Calculated properties

According to r2SCAN meta-GGA, PbO (space group Fm-3m) has a mass density of 10.45 g/cm^3, a cohesion energy of 3.83 eV atom⁻¹ and a DOS(EF) of 0.013 per eV per atom. In experiments on PbO (phase not stated), the density is 9.3 g/cm³ and the cohesive energy is 662 kJ/mol (heats of formation).
At the r2SCAN+D4 level, C2N4S2 (space group P2_1/c) shows a mass density of 1.82 g/cm^3 and a signed distance to the hull of all other phases (positive above) of 389 meV per atom.
According to an optimally tuned hybrid with spin-orbit coupling, chalcopyrite CuAlSe2 (space group I-42d) has a calculated electronic band gap of 2.56 eV. Experiment gives CuAlSe2 (I-42d) a band gap of 2.65 eV (chalcopyrite, 110 K).
According to DFT (PBE), Eu3(PO4)2 (space group R-3m) has a largest atomic magnetic moment of 7.15 Bohr magnetons, a magnetic polarization J of 0.62 T, a spin polarization ratio at the Fermi energy (absolute value) of 87 % and an E(lowest non-FM order) − E(FM) of 0.0 meV per magnetic atom.
At the r2SCAN0 level, KPF6 (space group R-3m) shows a calculated electronic band gap of 11.53 eV.
At the r2SCAN+rVV10 level, CsHgBr3 (space group Pm-3m) shows a net magnetization of 0.00 μB/atom.
At the r2SCAN+D4 level, NH2Se3Br2 (space group P-1) shows a net magnetization of 0.00 μB/atom.
At the r2SCAN meta-GGA level, Sr2FeSbO6 (space group C2/m) shows a largest atomic magnetic moment of 3.91 Bohr magnetons, a magnetic polarization J of 0.00 T and an E(lowest non-FM order) − E(FM) of -60 meV per magnetic atom.
At the r2SCAN meta-GGA level, U2Ru2Sn (space group P4/mbm) shows a largest atomic magnetic moment of 1.65 Bohr magnetons and a spin polarization ratio at the Fermi energy (absolute value) of 48 %.
According to r2SCAN+rVV10, LiVF3 (space group R32) has a net magnetization of 0.00 μB/atom.
According to r2SCAN meta-GGA, kesterite-type Cu2ZnSiS4 has a ν of the most intense IR absorption of 484 1/cm, an IIR of the most intense line of 1092 km/mol per formula unit, a total integrated infrared absorption intensity per unit volume of 16.12 km/mol per Å³, a fraction of the total IR intensity in the strongest line of 47 % and a highest Γ-point phonon frequency without LO–TO splitting of 488 1/cm.
According to DFT (PBEsol), ZnTh2HfP2N8 (space group C2) has a cell volume per atom of 12.2 Å³/atom.